r²SCAN run on tetragonal Tl2IrBr5 (P4/mmm) finished: ΔEf = -0.73 eV atom⁻¹
optPBE-vdW run on trigonal Nb3Co3Cu4 (P3m1) (remark: doubtful: it includes the strain energy of another functional's geometry) finished: ΔEf = 0.26 eV atom⁻¹
WC run on monoclinic Sr2AgTl (P21/m) (remark: doubtful: it relaxed to a cell whose proportions differ from the given one's by over 8%) finished: ΔEf = -0.36 eV atom⁻¹
TM run on rhombohedral LiAg2PCl6 (R3) (remark: doubtful: it includes the strain energy of another functional's geometry) finished: ΔEf = -0.78 eV atom⁻¹
r²SCAN run on hexagonal WMoN2 (P-6m2) finished: ΔEf = -0.30 eV atom⁻¹
PET-OMAD-S (machine-learned potential) run on Nb4Cu3 (I4/mmm) finished: ΔEf = 0.07 eV atom⁻¹
PET-OMat-S (machine-learned potential) run on orthorhombic V2Al (Cmcm) finished: ΔEf = -0.15 eV atom⁻¹
MACE-MPA-0 (machine-learned potential) run on tetragonal Nd2ScNO3 (I4mm) finished: ΔEf = -2.88 eV atom⁻¹
r²SCAN run on monoclinic diphosphorus pentoxide (C2/c) (remark: doubtful) finished: ΔEf = -2.02 eV atom⁻¹; vs experimental value: P4O10 (hexagonal, R3c): formation enthalpy = -2984 kJ/mol, or -2.2091 eV/atom (298.15 K, relative to white P)
RPA@PBEsol run on rhombohedral MoAg (R-3m) (remark: doubtful: it includes the strain energy of another functional's geometry) finished: ΔEf = 0.50 eV atom⁻¹
rev-vdW-DF2 run on trigonal Ta2CrS6 (P-31m) finished: ΔEf = -1.05 eV atom⁻¹
GGA-PBEsol run on monoclinic TlAsH4 (C2) finished: ΔEf = 0.27 eV atom⁻¹